Calculated properties

According to DFT-r2SCAN, PdSiZr (Pnma) has an electrons per atom (filled shells, Zr 4d) of 3.1, a band centre from the Fermi level (filled shells, Zr 4d) of -2.36 eV, an electrons per atom (filled shells, Pd 4d) of 9.2, a band centre from the Fermi level (filled shells, Pd 4d) of -4.04 eV, an electrons per atom (filled shells, Si 3p) of 3.1 and a band centre from the Fermi level (filled shells, Si 3p) of -3.31 eV.
At the DFT-r2SCAN level, CsN₄Na₃O₁₂ (R32) shows an electrons per atom (filled shells, Cs 5p) of 6.0, a band centre from the valence band top (filled shells, Cs 5p) of -6.29 eV, an electrons per atom (filled shells, N 2p) of 1.8, a band centre from the valence band top (filled shells, N 2p) of -8.06 eV, an electrons per atom (filled shells, O 2p) of 4.5 and a band centre from the valence band top (filled shells, O 2p) of -3.30 eV.
At the DFT-r2SCAN level, In₄PdY₅ (P4/mmm) shows an electrons per atom (filled shells, In 5p) of 2.3 and a band centre from the Fermi level (filled shells, In 5p) of -2.20 eV.
At the DFT-r2SCAN level, FeMoN₂ (P6₃/mmc) shows an electrons per atom (filled shells, Fe 3d) of 6.3, a band centre from the Fermi level (filled shells, Fe 3d) of -3.49 eV, an electrons per atom (filled shells, Mo 4d) of 4.3, a band centre from the Fermi level (filled shells, Mo 4d) of -4.38 eV, an electrons per atom (filled shells, N 2p) of 4.2 and a band centre from the Fermi level (filled shells, N 2p) of -5.18 eV.